First-principles data

When an H atom (neighbours Ga at 1.65 Å (which has 4 O), Zn at 1.75 Å (3 O); nearest O at 2.80 and 2.82 Å) at an O vacancy holding one H (charge 0; as H on metal; the missing O was bonded to 1 In, 1 Ga and 1 Zn; nearest metals Ga at 1.7 Å, Zn at 1.9 Å, Zn at 2.9 Å, In at 3.1 Å and In at 3.6 Å) in reduced-density amorphous InGaZnO4 (ρ = 5.24 g cm⁻³) is calculated with HSE06 on r2SCAN geometries (remark: a learned potential made the glass; it may ionize in a larger cell), the net s spin on the atom (in its PAW sphere) is 0.002 electrons.
When a Ga atom (neighbours O at 1.81, 1.84, 1.87 and 1.91 Å; nearest metal Zn at 2.77 Å; 4.71 Å from the defect) at an O vacancy (charge +1; the missing O was bonded to 2 Ga and 1 Zn; nearest metals Zn at 1.9 Å, Ga at 2.1 Å, Ga at 2.3 Å, Ga at 3.5 Å and Zn at 3.8 Å) in amorphous Ga-Zn oxide (Ga:Zn = 2:1) is calculated with HSE06 on r2SCAN geometries (remark: a learned potential made the glass; this form is never the stable one in HSE06), the net s spin on the atom (in its PAW sphere) is 0.002 electrons, the net p spin on the atom (in its PAW sphere) is 0.002 electrons and the net d spin on the atom (in its PAW sphere) is 0.001 electrons.
We ran LAK on r2SCAN geometries on an O atom (neighbours In at 2.15 Å (which has 5 O), In at 2.18 Å (5 O), Zn at 2.21 Å (5 O), In at 2.32 Å (5 O), In at 2.58 Å (6 O); 2.78 Å from the defect) at an O vacancy (charge +1; the missing O was bonded to 2 In and 2 Zn; nearest metals Zn at 1.7 Å, In at 2.1 Å, In at 2.2 Å, Zn at 2.9 Å and Zn at 3.4 Å) in amorphous In-Ga-Zn-O (In:Ga:Zn = 5:1:3) (remark: a learned potential made the glass; the structure isn't a minimum in HSE06; it may ionize in a larger cell; this form is never the stable one in HSE06) and found that its net s spin on the atom (in its PAW sphere) is 0.005 electrons and its net p spin on the atom (in its PAW sphere) is 0.052 electrons.
We ran r²SCAN on an O atom (neighbours Zn at 1.94 Å (which has 3 O), Zn at 2.07 Å (4 O), In at 2.12 Å (5 O), In at 2.22 Å (6 O); 2.93 Å from the defect) at an O vacancy (charge +1; the missing O was bonded to 1 In and 3 Zn; nearest metals Zn at 1.8 Å, Zn at 2.0 Å, Zn at 2.4 Å, In at 2.6 Å and Zn at 3.1 Å) in amorphous indium zinc oxide with an atomic In:Zn ratio of 1:3 (remark: a learned potential made the glass; it may ionize in a larger cell; this form is never the stable one in HSE06) and found that its net s spin on the atom (in its PAW sphere) is 0.005 electrons and its net p spin on the atom (in its PAW sphere) is 0.031 electrons.